## orthorhombic IrNiGe2 (100) surface in No. 31, 3.6 Å slab
PW91 results
remark: doubtful: it includes the strain energy of another functional's geometry
surface energy σ: 1.27 J m⁻²

## tetragonal BiYO2Te (100) surface in No. 107, 7.8 Å slab
DFT-PBEsol results
remark: doubtful: it includes the strain energy of another functional's geometry
surface energy σ: 0.99 J m⁻²

## tetragonal GeSiO4 (001) surface in No. 113, 16.7 Å slab
DFT-PBEsol results
surface energy σ: 2.67 J m⁻²

## tetragonal HfO2 (100) surface, 7.1 Å slab
DFT (LDA) results
surface energy σ: 1.38 J m⁻²

## monoclinic GaAlNP (010) surface in No. 8, 3.5 Å slab
PET-OMAD-S (machine-learned potential) results
surface energy σ: 0.66 J m⁻²

## Cu3Au-type Pt3Zn (111) surface, 4.5 Å slab
DFT (LDA) results
surface energy σ: 2.00 J m⁻²

## rutile CrO2 in P42/mnm, (100) surface, 11.0 Å film
PET-OMat-S (machine-learned potential) results
surface energy σ: 1.21 J m⁻²

## alpha-Sr2CrO4 (001) surface, 12.5 Å slab
DFT-PBE results
remark: doubtful: it includes the strain energy of another functional's geometry
surface energy σ: 0.62 J m⁻²

## rock-salt TiN in Fm-3m, (001) surface, 4.2 Å film
LDA (VWN) results
remark: doubtful: it includes the strain energy of another functional's geometry
surface energy σ: 1.86 J m⁻²

## tetragonal CaMnSi (100) surface in No. 129, 5.9 Å slab
RPBE results
remark: doubtful: it includes the strain energy of another functional's geometry
surface energy σ: 1.22 J m⁻²

## CuSe2 in Pa-3, (001) surface, 9.1 Å film
DFT-PBE results
remark: doubtful: it includes the strain energy of another functional's geometry
surface energy σ: 0.08 J m⁻²

## TiO2(B), (100)-oriented surface, 11.7 Å slab
BLYP results
remark: doubtful: it includes the strain energy of another functional's geometry
surface energy σ: 0.66 J m⁻²
experiment: TiO2 (rutile, P42/mnm): mean surface energy 2.2 J/m² (anhydrous surface)

## tetragonal Nb3B2 (100) surface in No. 127, 9.2 Å slab
DFT-PBE results
remark: doubtful: it includes the strain energy of another functional's geometry
surface energy σ: 3.25 J m⁻²

## trigonal In2AlPAs2 (11-20) surface in No. 156, 6.3 Å slab
revPBE results
remark: doubtful: it includes the strain energy of another functional's geometry
surface energy σ: 0.49 J m⁻²

## orthorhombic W2Mo (010) surface in No. 69, 8.9 Å slab
DFT-PBEsol results
surface energy σ: 3.41 J m⁻²

## rhombohedral MgSnSTe (11-20) surface in No. 160, 14.2 Å slab
DFT-PBE results
remark: doubtful: it includes the strain energy of another functional's geometry
surface energy σ: 0.22 J m⁻²